Q: What does r2SCAN molecular dynamics give for a recoiling Te atom in antimony(III) telluride (tetradymite-type host, struck atom bonded to 6 Sb, 140-atom supercell, 0 K, lattice from r2SCAN+rVV10, kick about 3° from [11-20], 45° from a neighbour bond, straight-line path 0.2 Å from the Te atom 4.3 Å ahead) (remark: not checked against measurements)?
A: The excess energy of the relaxed damaged cell over the undamaged cell following a recoil of 24.8 eV is 3.74 eV.

Q: What does HSE06 on r2SCAN geometries give for a recoiling As atom in InGaAs2 (CuAu-ordered zinc blende, struck atom bonded to 2 Ga and 2 In, 144-atom supercell at 0 K, kick along [1 -0.03 0.14], 47° off the nearest bond, aimed 1.8 Å wide of the Ga atom 4.5 Å ahead, single trajectory following a 11.9 eV recoil) (remark: not checked against measurements)?
A: The E_stored (relaxed defect configuration) is 5.65 eV.

Task: estimate the PBEsol on r2SCAN geometries result for a recoiling N atom in disilicon dinitride oxide (single 20.6 eV recoil event, 200-atom sinoite supercell with a > b > c at 0 K, struck atom 3-fold coordinated by Si, momentum along [0.24 -0.08 -1], at 35° to the direction of a bonded atom, initial line of flight passing 1.0 Å from the Si atom 1.4 Å ahead) (remark: not checked against measurements).
Answer: E_stored (relaxed defect configuration) 2.17 eV

Task: estimate the r²SCAN result for a recoiling W atom in tungsten disulphide (2H phase, S coordination 6, 150 atoms, 0 K, r2SCAN+rVV10 a and c, Miller-Bravais recoil direction [0.69 0.31 -1 -0.51], 31° from the nearest bond, impact parameter 1.2 Å relative to the S atom 2.1 Å ahead, one trajectory, recoil energy 17.2 eV) (remark: not checked against measurements).
Answer: E_stored (relaxed defect configuration) 9.53 eV

Q: What does r2SCAN molecular dynamics give for a recoiling Ga atom in gallium(III) phosphide (F-43m) (T = 0 K, 144 atoms, CN = 4 (P), initial velocity along [-1 0.15 0.55], 46° off the PKA→bonded neighbor vector, impact parameter b = 1.1 Å to P 4.4 Å ahead) (remark: not checked against measurements; may depend on the cell's size, as an interstitial ended nearer an image of its vacancy; run without spin, though a magnetic state lies lower)?
A: The excess energy of the relaxed damaged cell over the undamaged cell following a recoil of 27.1 eV is 7.47 eV.

Q: What does r2SCAN molecular dynamics give for a recoiling N atom in GaN (P63mc) (wurtzite structure, bonded to 4 Ga, 192-atom cell at 0 K, kicked about 3° off the line of one of its bonds, away from that neighbour, 68° from pointing at a bonded neighbour, 107° from the c axis, on a line that passes 1.4 Å from the N atom 4.3 Å ahead) (remark: not checked against measurements)?
A: The excess energy of the relaxed damaged cell over the undamaged cell following a recoil of 17.2 eV is 8.15 eV.

Task: estimate the r2SCAN molecular dynamics result for a recoiling O atom in InGaZnO4 (layered, Ga/Zn-ordered structure, axes b < a < c, bonded to 3 In and 1 Zn, 182-atom cell at 0 K, kicked about 3° off [001], 60° from pointing at a bonded neighbour, on a line that passes 1.7 Å from the Zn atom 4.1 Å ahead) (remark: not checked against measurements).
Answer: excess energy of the relaxed damaged cell over the undamaged cell following a recoil of 14.3 eV 5.98 eV